{"compound": "InP:Be ([Be] = 10^16.5 cm⁻³, growth temperature 1000 °C, anion share 0.93)", "method": "Our DFT code (r2SCAN)", "log10 hole carrier concentration (cm-3)": 16.48, "E_A − E_V [eV]": 0.0331, "common logarithm of the compensating charge per cubic centimetre": 15.11, "chemical potential excess over saturation [eV]": -0.427}
{"compound": "4H-SiC crystal grown in hydrogen (10^−3 bar, 2200 °C, anion share 1) with Al incorporated at 10^17.9 cm⁻³ and then heat-treated at 1250 °C", "method": "VASP (PBEsol with hybrid band edges)", "remark": "hydrogen from H2 or its compound with the anion, whichever gives it the lower chemical potential", "log10 hole carrier concentration (cm-3)": 15.78, "common logarithm of the compensating charge per cubic centimetre": 15.06, "chemical potential excess over saturation [eV]": -1.80}
{"compound": "WS₂:Nb ([Nb] = 10^19.6 cm⁻³, growth temperature 1050 °C, anion share 0.6)", "method": "Our DFT code (r2SCAN)", "log10 hole carrier concentration (cm-3)": 19.17, "E_A − E_V [eV]": 0.110, "chemical potential excess over saturation [eV]": -0.722}
{"compound": "(P, Cl) co-doped ZnTe–1% ZnSe (10^19.93 cm⁻³ P, 10^19.3 cm⁻³ Cl) grown at 1000 °C and anion share 0.32", "method": "HSE (33% exact exchange) defect energies in mass action", "log10 hole carrier concentration (cm-3)": 19.79}